At the HISS level, IrInF6 [R-3m] shows a calculated minimum direct band gap of 5.156 eV. According to r²SCAN0, MgZn2SSe2 [P3m1] has a calculated minimum direct band gap of 2.545 eV. According to GGA-PBEsol, F4HNa5 [No. 12] (biaxial ε∥ = +0.5%, (010) plane) has an E(ε) − E(0) of 0.019 meV atom⁻¹ and a mean in-plane normal stress in the tension-positive convention of 0.444 GPa. At the GGA-PBEsol level, Co3Cu2Ni3 [No. 31] shows a magnetization M of 0.82 Bohr magnetons per atom. According to PBEsol+DMFT, NiO4Sr3 [No. 221] (remark: not the ground state) has a maximum long-time d-shell magnetic moment in the paramagnetic phase of 1.944 μ_B and a maximum instantaneous local moment of a d shell of 1.960 μ_B. According to LDA, COSe [No. 160] (biaxial ε∥ = +3%, (10-10) plane) has an E(ε) − E(0) of 2.657 meV atom⁻¹ and a mean in-plane normal stress in the tension-positive convention of 0.766 GPa. According to rVV10, C4Te6 [P21/c] (at 8 GPa) (remark: without LO-TO splitting) has a highest Γ-point phonon frequency of 1408 cm^-1. According to HSEsol, Ag2Li7Mg5Ni4 [No. 8] (biaxial ε∥ = -1%, (001) plane) has a calculated Eg of 0.00 eV. At the optB86b-vdW level, Ir6Nb4Ta3 [No. 166] (remark: doubtful: it includes the strain energy of another functional's geometry) shows a heat of formation of -0.52 eV atom⁻¹. According to LAK, CoSiTi [No. 62] (uniaxially strained by -2% along [100]) has a N(E) within ~0.4 eV of EF of 0.703 states/eV per atom. According to r²SCAN, BaFeO6Pt [No. 163] (ferromagnetic) has a mean atomic volume of 14.4 Å^3/atom. According to GGA-PBEsol, Fe2Pt3Co7 [C2/m] has a heat of formation of -0.07 eV atom⁻¹. According to r²SCAN+D3(BJ), C14H16Cl2N2O6 [No. 2] (biaxial ε∥ = -1.2%, (100) plane) has a maximum first-shell bond length around carbon of 1.516 Å. At the AM05 level, Hf2InMn [No. 123] shows a Debye temperature (elastic) of 263.8 K. According to HSE06@PBE, Al2BInP4 [No. 8] has a calculated minimum direct band gap of 1.202 eV. According to r²SCAN, C5TiV4 [No. 166] (biaxial ε∥ = -2%, (0001) plane) has a N(E) within ~0.2 eV of EF of 0.407 states/eV per atom, an E(ε) − E(0) of 15.78 meV atom⁻¹ and a mean in-plane normal stress in the tension-positive convention of -14.30 GPa.